- α-Ga4GeO8: ensemble Monte Carlo (on r²SCAN's valleys corrected by HSE06) electron velocity roll-off from the peak field Ep to 2E_p 32 %, maximum of the electron velocity–field curve 2.59 10⁷ cm/s, applied field needed to bring electrons to 90% of their highest drift velocity 370 kV/cm, Monte Carlo electron mobility along the field 280 cm²/(V s), field strength at which the electron drift velocity vd peaks 490 kV/cm, average carrier energy for electrons under a 300 kV/cm applied field 0.137 eV
- chalcopyrite silver aluminum telluride: ensemble Monte Carlo (on r²SCAN's valleys corrected by HSE06) electron velocity roll-off from the peak field Ep to 2E_p 34 %, maximum of the electron velocity–field curve 1.58 10⁷ cm/s, applied field needed to bring electrons to 90% of their highest drift velocity 12 kV/cm, Monte Carlo electron mobility along the field 1500 cm²/(V s), field strength at which the electron drift velocity vd peaks 16 kV/cm, average carrier energy for electrons under a 100 kV/cm applied field 0.555 eV
- tetragonal Cd2GeS4 (No. 121): ensemble Monte Carlo (on r²SCAN's valleys corrected by HSE06) electron velocity roll-off from the peak field Ep to 2E_p 33 %, maximum of the electron velocity–field curve 1.51 10⁷ cm/s, applied field needed to bring electrons to 90% of their highest drift velocity 71 kV/cm, Monte Carlo electron mobility along the field 230 cm²/(V s), field strength at which the electron drift velocity vd peaks 93 kV/cm, average carrier energy for electrons under a 20 kV/cm applied field 0.045 eV
- tetragonal Mg2HgCdSe4 (No. 121): ensemble Monte Carlo (on r²SCAN's valleys corrected by HSE06) electron velocity roll-off from the peak field Ep to 2E_p 28 %, maximum of the electron velocity–field curve 1.67 10⁷ cm/s, applied field needed to bring electrons to 90% of their highest drift velocity 35 kV/cm, Monte Carlo electron mobility along the field 470 cm²/(V s), field strength at which the electron drift velocity vd peaks 46 kV/cm, average carrier energy for electrons under a 100 kV/cm applied field 0.851 eV
- tetragonal Cd2SnGeP4 (No. 82): ensemble Monte Carlo (on r²SCAN's valleys corrected by HSE06) electron velocity roll-off from the peak field Ep to 2E_p 29 %, maximum of the electron velocity–field curve 2.083 10⁷ cm/s, applied field needed to bring electrons to 90% of their highest drift velocity 6.8 kV/cm, Monte Carlo electron mobility along the field 4400 cm²/(V s), field strength at which the electron drift velocity vd peaks 9.8 kV/cm, average carrier energy for electrons under a 100 kV/cm applied field 0.611 eV
- tetragonal Ag2GaBSe4 (No. 82): ensemble Monte Carlo (on r²SCAN's valleys corrected by HSE06) electron velocity roll-off from the peak field Ep to 2E_p 26 %, maximum of the electron velocity–field curve 1.71 10⁷ cm/s, applied field needed to bring electrons to 90% of their highest drift velocity 17 kV/cm, Monte Carlo electron mobility along the field 1100 cm²/(V s), field strength at which the electron drift velocity vd peaks 22 kV/cm, average carrier energy for electrons under a 100 kV/cm applied field 0.724 eV
- chalcopyrite ZnSiAs2 (I-42d): ensemble Monte Carlo (on r²SCAN's valleys corrected by HSE06) electron velocity roll-off from the peak field Ep to 2E_p 7 %, maximum of the electron velocity–field curve 0.78 10⁷ cm/s, applied field needed to bring electrons to 90% of their highest drift velocity 51 kV/cm, Monte Carlo electron mobility along the field 290 cm²/(V s), average carrier energy for electrons under a 100 kV/cm applied field 0.228 eV, transient electron drift velocity averaged over the initial 50 nm at 100 kV/cm 0.93 10⁷ cm/s
- tetragonal Ag2MgSiS4 (No. 121): ensemble Monte Carlo (on r²SCAN's valleys corrected by HSE06) electron velocity roll-off from the peak field Ep to 2E_p 31 %, maximum of the electron velocity–field curve 1.77 10⁷ cm/s, applied field needed to bring electrons to 90% of their highest drift velocity 68 kV/cm, Monte Carlo electron mobility along the field 390 cm²/(V s), field strength at which the electron drift velocity vd peaks 92 kV/cm, average carrier energy for electrons under a 100 kV/cm applied field 0.336 eV
- rhombohedral GaSiTe (No. 166): ensemble Monte Carlo (on r²SCAN's valleys corrected by HSE06) (remark: with couplings borrowed from higher states) electron velocity roll-off from the peak field Ep to 2E_p 6 %, maximum of the electron velocity–field curve 0.63 10⁷ cm/s, applied field needed to bring electrons to 90% of their highest drift velocity 30 kV/cm, Monte Carlo electron mobility along the field 360 cm²/(V s), average carrier energy for electrons under a 20 kV/cm applied field 0.061 eV, transient electron drift velocity averaged over the initial 50 nm at 20 kV/cm 0.46 10⁷ cm/s
- orthorhombic Li2SiS3 (No. 36): ensemble Monte Carlo (on r²SCAN's valleys corrected by HSE06) (remark: with couplings borrowed from higher states) electron velocity roll-off from the peak field Ep to 2E_p 8 %, maximum of the electron velocity–field curve 0.88 10⁷ cm/s, applied field needed to bring electrons to 90% of their highest drift velocity 390 kV/cm, Monte Carlo electron mobility along the field 58 cm²/(V s), average carrier energy for electrons under a 100 kV/cm applied field 0.049 eV, transient electron drift velocity averaged over the initial 50 nm at 100 kV/cm 0.416 10⁷ cm/s
- defect chalcopyrite mercury gallium telluride (No. 82): ensemble Monte Carlo (on r²SCAN's valleys corrected by HSE06) electron velocity roll-off from the peak field Ep to 2E_p 18 %, maximum of the electron velocity–field curve 0.81 10⁷ cm/s, applied field needed to bring electrons to 90% of their highest drift velocity 15 kV/cm, Monte Carlo electron mobility along the field 670 cm²/(V s), average carrier energy for electrons under a 20 kV/cm applied field 0.122 eV, transient electron drift velocity averaged over the initial 50 nm at 20 kV/cm 0.83 10⁷ cm/s
- trigonal InSiTe3 (No. 162): ensemble Monte Carlo (on r²SCAN's valleys corrected by HSE06) (remark: with couplings borrowed from higher states) electron velocity roll-off from the peak field Ep to 2E_p 15 %, maximum of the electron velocity–field curve 0.52 10⁷ cm/s, applied field needed to bring electrons to 90% of their highest drift velocity 50 kV/cm, Monte Carlo electron mobility along the field 120 cm²/(V s), average carrier energy for electrons under a 100 kV/cm applied field 0.214 eV, transient electron drift velocity averaged over the initial 50 nm at 100 kV/cm 0.67 10⁷ cm/s
- orthorhombic CaHg2Se2S (No. 36): ensemble Monte Carlo (on r²SCAN's valleys corrected by HSE06) electron velocity roll-off from the peak field Ep to 2E_p 31 %, maximum of the electron velocity–field curve 1.38 10⁷ cm/s, applied field needed to bring electrons to 90% of their highest drift velocity 41 kV/cm, Monte Carlo electron mobility along the field 320 cm²/(V s), field strength at which the electron drift velocity vd peaks 53 kV/cm, average carrier energy for electrons under a 100 kV/cm applied field 0.980 eV
- Ag3SbS4 (Pmn21): ensemble Monte Carlo (on r²SCAN's valleys corrected by HSE06) electron velocity roll-off from the peak field Ep to 2E_p 20 %, maximum of the electron velocity–field curve 1.40 10⁷ cm/s, applied field needed to bring electrons to 90% of their highest drift velocity 21 kV/cm, Monte Carlo electron mobility along the field 860 cm²/(V s), field strength at which the electron drift velocity vd peaks 32 kV/cm, average carrier energy for electrons under a 20 kV/cm applied field 0.106 eV
- tetragonal BiSnO2Cl (No. 107): ensemble Monte Carlo (on r²SCAN's valleys corrected by HSE06) electron velocity roll-off from the peak field Ep to 2E_p 38 %, maximum of the electron velocity–field curve 1.71 10⁷ cm/s, applied field needed to bring electrons to 90% of their highest drift velocity 180 kV/cm, Monte Carlo electron mobility along the field 160 cm²/(V s), field strength at which the electron drift velocity vd peaks 250 kV/cm, average carrier energy for electrons under a 100 kV/cm applied field 0.063 eV
- LiGaS2 (Pna21): ensemble Monte Carlo (on r²SCAN's valleys corrected by HSE06) electron velocity roll-off from the peak field Ep to 2E_p 26 %, maximum of the electron velocity–field curve 1.096 10⁷ cm/s, applied field needed to bring electrons to 90% of their highest drift velocity 95 kV/cm, Monte Carlo electron mobility along the field 200 cm²/(V s), field strength at which the electron drift velocity vd peaks 150 kV/cm, average carrier energy for electrons under a 100 kV/cm applied field 0.076 eV